[DFT (r2SCAN)] Ni₉Pt₄SiTe₂₅ (P3, #143): bulk modulus = 42 GPa
[r2SCAN+rVV10] ZnNiP₂S₆ (P2₁, #4): bulk modulus = 38 GPa
[DFT (r2SCAN)] Dy3SbO6 (I213): bulk modulus = 123 GPa
[DFT (r2SCAN)] PdZrO₄ (Cmmm, #65): bulk modulus = 218 GPa
[DFT (r2SCAN)] Zr₈C₃N₂ (C2/m, #12): bulk modulus = 161 GPa
[r2SCAN+U] Al₃MoO₆ (R3, #146): bulk modulus = 234 GPa
[DFT (r2SCAN)] Li₃₁MnO₈SCl₁₅ (Cm, #8): bulk modulus = 45 GPa
[DFT (r2SCAN)] Na₈Al₆HSi₆O₂₆F (P1, #1): bulk modulus = 54 GPa
[DFT (r2SCAN)] Ti₄W₈Au₃ (I4/mmm, #139): bulk modulus = 227 GPa
[r2SCAN+rVV10] La3Bi5O8I4Cl4 (P4mm): bulk modulus = 46 GPa
[r2SCAN+rVV10] AsP₁₄S₂ (Pc, #7): bulk modulus = 30 GPa
[DFT (r2SCAN)] NiPdAl3 (P3m1): bulk modulus = 142 GPa